| Crystal | System | Theory | Remark | Result |
|---|---|---|---|---|
| adlayer of CH on the Si termination of NiSi<sub>2</sub>(111) | cell cross-section 1.15 nm^2 | rev-vdW-DF2 | not checked against measurements | E<sub>form</sub> per adsorbate (mean, 0.9 nm⁻², reference states CH<sub>4</sub>(g), H<sub>2</sub>(g)) 1.87 eV |
| layer of adsorbed C2H5C5H4 on a Ru(10-11) slab | cell cross-section 0.93 nm^2 | optB88-vdW//rev-vdW-DF2 | not checked against measurements | E<sub>form</sub> per adsorbate (mean, 1.1 nm⁻², reference states CH<sub>4</sub>(g), H<sub>2</sub>(g)) 4.46 eV; E<sub>form</sub> per adsorbate (mean, 2.2 nm⁻², reference states CH<sub>4</sub>(g), H<sub>2</sub>(g)) 4.72 eV; E<sub>form</sub> per adsorbate (mean, 3.2 nm⁻², reference states CH<sub>4</sub>(g), H<sub>2</sub>(g)) 5.13 eV |
| an adlayer of CH3C on Al/Ni-terminated NiAl(110) | 0.94 nm² cell | r2SCAN+rVV10//rev-vdW-DF2 | not checked against measurements | E<sub>form</sub> per adsorbate (mean, 7.5 nm⁻², reference states CH<sub>4</sub>(g), H<sub>2</sub>(g)) 2.37 eV; E<sub>form</sub> per adsorbate (mean, 8.5 nm⁻², reference states CH<sub>4</sub>(g), H<sub>2</sub>(g)) 2.39 eV; E<sub>form</sub> per adsorbate (mean, 9.6 nm⁻², reference states CH<sub>4</sub>(g), H<sub>2</sub>(g)) 2.71 eV |
| atomic Cl overlayer on Si-terminated RhSi(011) in the MnP structure, with axes b < a < c | cell cross-section 1.58 nm^2 | optB88-vdW//rev-vdW-DF2 | not checked against measurements | average formation energy per adsorbed species at 8.8 per square nanometre, relative to Cl<sub>2</sub> in the gas phase -1.87 eV; average formation energy per adsorbed species at 10.1 per square nanometre, relative to Cl<sub>2</sub> in the gas phase -1.81 eV |
| adlayer of CN on the Si termination of CoSi<sub>2</sub>(111) | cell cross-section 1.12 nm^2 | r2SCAN+rVV10//rev-vdW-DF2 | not checked against measurements; the surface itself rearranges; at best metastable in rev-vdW-DF2; lies above a mixture of thinner and denser layers in rev-vdW-DF2 | adsorbate formation energy, averaged over all adsorbates at 12.6/nm², with respect to CH<sub>4</sub>(g), NH<sub>3</sub>(g) and H<sub>2</sub>(g) 3.42 eV |
| Mo(321) with an adlayer of H atoms | cell cross-section 1.11 nm^2 | optB88-vdW//rev-vdW-DF2 | - | average formation energy per adsorbed species at 0.9 per square nanometre, relative to H<sub>2</sub> in the gas phase -0.75 eV; average formation energy per adsorbed species at 2.7 per square nanometre, relative to H<sub>2</sub> in the gas phase -0.72 eV; average formation energy per adsorbed species at 5.4 per square nanometre, relative to H<sub>2</sub> in the gas phase -0.72 eV; average formation energy per adsorbed species at 8.1 per square nanometre, relative to H<sub>2</sub> in the gas phase -0.72 eV; average formation energy per adsorbed species at 10.8 per square nanometre, relative to H<sub>2</sub> in the gas phase -0.70 eV; average formation energy per adsorbed species at 13.5 per square nanometre, relative to H<sub>2</sub> in the gas phase -0.63 eV |
| layer of adsorbed CHC on Si/Ti-terminated C54-phase TiSi<sub>2</sub>(131) (lattice parameters a < b < c) | cell cross-section 1.11 nm^2 | RPBE//rev-vdW-DF2 | not checked against measurements; the surface itself rearranges; lies above a mixture of thinner and denser layers in rev-vdW-DF2 | E<sub>form</sub> per adsorbate (mean, 7.2 nm⁻², reference states CH<sub>4</sub>(g), H<sub>2</sub>(g)) 3.88 eV |
| NH adlayer on the W(110) surface | cell cross-section 1.14 nm^2 | optB88-vdW//rev-vdW-DF2 | - | E<sub>form</sub> per adsorbate (mean, 0.9 nm⁻², reference states NH<sub>3</sub>(g), H<sub>2</sub>(g)) -1.60 eV; E<sub>form</sub> per adsorbate (mean, 3.5 nm⁻², reference states NH<sub>3</sub>(g), H<sub>2</sub>(g)) -1.62 eV; E<sub>form</sub> per adsorbate (mean, 5.3 nm⁻², reference states NH<sub>3</sub>(g), H<sub>2</sub>(g)) -1.61 eV; E<sub>form</sub> per adsorbate (mean, 7.0 nm⁻², reference states NH<sub>3</sub>(g), H<sub>2</sub>(g)) -1.54 eV; E<sub>form</sub> per adsorbate (mean, 8.8 nm⁻², reference states NH<sub>3</sub>(g), H<sub>2</sub>(g)) -1.50 eV; E<sub>form</sub> per adsorbate (mean, 10.5 nm⁻², reference states NH<sub>3</sub>(g), H<sub>2</sub>(g)) -1.44 eV |
| HCOO adlayer on the Ir(211) surface | cell cross-section 1.09 nm^2 | optB88-vdW//rev-vdW-DF2 | - | adsorbate formation energy, averaged over all adsorbates at 0.9/nm², with respect to H<sub>2</sub>O(g), CH<sub>4</sub>(g) and H<sub>2</sub>(g) 0.32 eV; adsorbate formation energy, averaged over all adsorbates at 2.7/nm², with respect to H<sub>2</sub>O(g), CH<sub>4</sub>(g) and H<sub>2</sub>(g) 0.32 eV; adsorbate formation energy, averaged over all adsorbates at 3.7/nm², with respect to H<sub>2</sub>O(g), CH<sub>4</sub>(g) and H<sub>2</sub>(g) 0.49 eV; adsorbate formation energy, averaged over all adsorbates at 4.6/nm², with respect to H<sub>2</sub>O(g), CH<sub>4</sub>(g) and H<sub>2</sub>(g) 0.58 eV; adsorbate formation energy, averaged over all adsorbates at 5.5/nm², with respect to H<sub>2</sub>O(g), CH<sub>4</sub>(g) and H<sub>2</sub>(g) 0.63 eV; adsorbate formation energy, averaged over all adsorbates at 7.3/nm², with respect to H<sub>2</sub>O(g), CH<sub>4</sub>(g) and H<sub>2</sub>(g) 1.02 eV |
| Cl adatom overlayer on Al/Sc-terminated Al<sub>3</sub>Sc(111) | cell cross-section 1.16 nm^2 | RPBE//rev-vdW-DF2 | not checked against measurements; the surface itself rearranges | average formation energy per adsorbed species at 11.2 per square nanometre, relative to Cl<sub>2</sub> in the gas phase -1.61 eV |
| an adlayer of Cp on Ni-terminated δ-Ni2Si(100) (axes b < a < c) | 1.57 nm² cell | RPBE//rev-vdW-DF2 | not checked against measurements | E<sub>form</sub> per adsorbate (mean, 4.5 nm⁻², reference states CH<sub>4</sub>(g), H<sub>2</sub>(g)) 7.29 eV |
| CH<sub>3</sub>C adlayer on the Ni/Si-terminated NiSi(010) surface (b < a < c) | cell cross-section 1.16 nm^2 | r2SCAN+rVV10//rev-vdW-DF2 | not checked against measurements; the surface itself rearranges | E<sub>form</sub> per adsorbate (mean, 5.2 nm⁻², reference states CH<sub>4</sub>(g), H<sub>2</sub>(g)) 1.84 eV; E<sub>form</sub> per adsorbate (mean, 6.9 nm⁻², reference states CH<sub>4</sub>(g), H<sub>2</sub>(g)) 2.04 eV; E<sub>form</sub> per adsorbate (mean, 7.8 nm⁻², reference states CH<sub>4</sub>(g), H<sub>2</sub>(g)) 2.14 eV; E<sub>form</sub> per adsorbate (mean, 8.7 nm⁻², reference states CH<sub>4</sub>(g), H<sub>2</sub>(g)) 2.26 eV; E<sub>form</sub> per adsorbate (mean, 11.3 nm⁻², reference states CH<sub>4</sub>(g), H<sub>2</sub>(g)) 2.82 eV |
| CHC adsorbed on N/Ti-terminated TiN(100) | cell cross-section 1.07 nm^2 | RPBE//rev-vdW-DF2 | not checked against measurements; at best metastable in rev-vdW-DF2; a forced packing, past saturation | E<sub>form</sub> per adsorbate (mean, 11.2 nm⁻², reference states CH<sub>4</sub>(g), H<sub>2</sub>(g)) 5.56 eV |
| CHC adlayer on the Rh(211) surface | cell cross-section 1.07 nm^2 | optB88-vdW//rev-vdW-DF2 | the surface itself rearranges | E<sub>form</sub> per adsorbate (mean, 8.4 nm⁻², reference states CH<sub>4</sub>(g), H<sub>2</sub>(g)) 2.55 eV; E<sub>form</sub> per adsorbate (mean, 9.4 nm⁻², reference states CH<sub>4</sub>(g), H<sub>2</sub>(g)) 2.67 eV; E<sub>form</sub> per adsorbate (mean, 11.2 nm⁻², reference states CH<sub>4</sub>(g), H<sub>2</sub>(g)) 3.03 eV |
| Mo overlayer of adatoms on Si-terminated Mo<sub>3</sub>Si(110) | cell cross-section 1.35 nm^2 | RPBE//rev-vdW-DF2 | not checked against measurements; lies above a mixture of thinner and denser layers in rev-vdW-DF2 | average formation energy per adsorbate at a coverage of 3.0 nm⁻², relative to bulk Mo 0.74 eV; average formation energy per adsorbate at a coverage of 5.9 nm⁻², relative to bulk Mo 0.61 eV; average formation energy per adsorbate at a coverage of 8.9 nm⁻², relative to bulk Mo 0.60 eV; average formation energy per adsorbate at a coverage of 10.3 nm⁻², relative to bulk Mo 0.57 eV; average formation energy per adsorbate at a coverage of 11.8 nm⁻², relative to bulk Mo 0.53 eV; average formation energy per adsorbate at a coverage of 13.3 nm⁻², relative to bulk Mo 0.51 eV |
| adlayer of CN on the Si termination of NbSi<sub>2</sub>(10-12) | cell cross-section 1.53 nm^2 | rev-vdW-DF2 | not checked against measurements; the surface itself rearranges; may be far too high, as forms that rebuild the surface were set aside | adsorbate formation energy, averaged over all adsorbates at 12.4/nm², with respect to CH<sub>4</sub>(g), NH<sub>3</sub>(g) and H<sub>2</sub>(g) 2.44 eV |
| Si-terminated TiSi(210) (unit cell with b < c < a) with an adsorbed layer of CH<sub>3</sub>CH(CH<sub>3</sub>)O | cell cross-section 0.97 nm^2 | rev-vdW-DF2 | not checked against measurements; the surface itself rearranges; at best metastable in rev-vdW-DF2; a forced packing, past saturation | adsorbate formation energy, averaged over all adsorbates at 7.2/nm², with respect to CH<sub>4</sub>(g), H<sub>2</sub>O(g) and H<sub>2</sub>(g) 2.07 eV |
| an adlayer of atomic Ta on N-terminated ε-TaN(10-11) | 1.12 nm² cell | optB88-vdW//rev-vdW-DF2 | not checked against measurements; lies above a mixture of thinner and denser layers in rev-vdW-DF2 | average formation energy per adsorbate at a coverage of 3.6 nm⁻², relative to bulk Ta 0.90 eV; average formation energy per adsorbate at a coverage of 5.4 nm⁻², relative to bulk Ta 0.81 eV; average formation energy per adsorbate at a coverage of 7.1 nm⁻², relative to bulk Ta 0.74 eV; average formation energy per adsorbate at a coverage of 8.9 nm⁻², relative to bulk Ta 0.66 eV; average formation energy per adsorbate at a coverage of 10.7 nm⁻², relative to bulk Ta 0.57 eV; average formation energy per adsorbate at a coverage of 12.5 nm⁻², relative to bulk Ta 0.51 eV |
| CHC adlayer on the Al-terminated γ-TiAl(110) surface | cell cross-section 1.37 nm^2 | rev-vdW-DF2 | not checked against measurements; the surface itself rearranges | E<sub>form</sub> per adsorbate (mean, 8.8 nm⁻², reference states CH<sub>4</sub>(g), H<sub>2</sub>(g)) 2.87 eV |
| O adatom overlayer on Al/Co-terminated CoAl(110) | cell cross-section 0.91 nm^2 | RPBE//rev-vdW-DF2 | not checked against measurements; the surface itself rearranges; may include the slab's own magnetism; the program warned about an electronic state | average formation energy per adsorbed species at 13.2 per square nanometre, relative to O<sub>2</sub> in the gas phase -2.75 eV |
| adlayer of SiF on Si-terminated IrSi(011) (axes b < a < c) | cell cross-section 1.57 nm^2 | rev-vdW-DF2 | not checked against measurements | adsorbate formation energy, averaged over all adsorbates at 0.6/nm², with respect to HF(g), SiH<sub>4</sub>(g) and H<sub>2</sub>(g) -2.17 eV; adsorbate formation energy, averaged over all adsorbates at 2.5/nm², with respect to HF(g), SiH<sub>4</sub>(g) and H<sub>2</sub>(g) -2.44 eV; adsorbate formation energy, averaged over all adsorbates at 5.1/nm², with respect to HF(g), SiH<sub>4</sub>(g) and H<sub>2</sub>(g) -2.35 eV; adsorbate formation energy, averaged over all adsorbates at 5.7/nm², with respect to HF(g), SiH<sub>4</sub>(g) and H<sub>2</sub>(g) -2.23 eV; adsorbate formation energy, averaged over all adsorbates at 6.4/nm², with respect to HF(g), SiH<sub>4</sub>(g) and H<sub>2</sub>(g) -2.12 eV; adsorbate formation energy, averaged over all adsorbates at 7.6/nm², with respect to HF(g), SiH<sub>4</sub>(g) and H<sub>2</sub>(g) -1.94 eV |
| (CH<sub>3</sub>)<sub>3</sub>CN adlayer on the Mo/N-terminated β-Mo<sub>2</sub>N(001) surface | cell cross-section 1.08 nm^2 | optB88-vdW//rev-vdW-DF2 | not checked against measurements | adsorbate formation energy, averaged over all adsorbates at 0.9/nm², with respect to CH<sub>4</sub>(g), NH<sub>3</sub>(g) and H<sub>2</sub>(g) 1.28 eV; adsorbate formation energy, averaged over all adsorbates at 1.9/nm², with respect to CH<sub>4</sub>(g), NH<sub>3</sub>(g) and H<sub>2</sub>(g) 1.31 eV; adsorbate formation energy, averaged over all adsorbates at 2.8/nm², with respect to CH<sub>4</sub>(g), NH<sub>3</sub>(g) and H<sub>2</sub>(g) 1.60 eV; adsorbate formation energy, averaged over all adsorbates at 3.7/nm², with respect to CH<sub>4</sub>(g), NH<sub>3</sub>(g) and H<sub>2</sub>(g) 1.70 eV |
| an adlayer of atomic O on Sc/Si-terminated ScSi(010) (axes c < a < b) | 1.16 nm² cell | RPBE//rev-vdW-DF2 | not checked against measurements; the surface itself rearranges; lies above a mixture of thinner and denser layers in rev-vdW-DF2; the program warned about an electronic state | average formation energy per adsorbed species at 2.6 per square nanometre, relative to O<sub>2</sub> in the gas phase -3.69 eV; average formation energy per adsorbed species at 9.5 per square nanometre, relative to O<sub>2</sub> in the gas phase -3.72 eV; average formation energy per adsorbed species at 12.0 per square nanometre, relative to O<sub>2</sub> in the gas phase -3.77 eV |
| adlayer of HfCp on Si-terminated HfSi(210) (axes b < c < a) | cell cross-section 1.07 nm^2 | RPBE//rev-vdW-DF2 | not checked against measurements | mean reaction energy per adsorbate for forming the adlayer from Hf(s), CH<sub>4</sub>(g) and H<sub>2</sub>(g), at 0.9 nm⁻² 5.72 eV; mean reaction energy per adsorbate for forming the adlayer from Hf(s), CH<sub>4</sub>(g) and H<sub>2</sub>(g), at 2.8 nm⁻² 5.64 eV; mean reaction energy per adsorbate for forming the adlayer from Hf(s), CH<sub>4</sub>(g) and H<sub>2</sub>(g), at 3.7 nm⁻² 5.88 eV; mean reaction energy per adsorbate for forming the adlayer from Hf(s), CH<sub>4</sub>(g) and H<sub>2</sub>(g), at 4.7 nm⁻² 6.45 eV |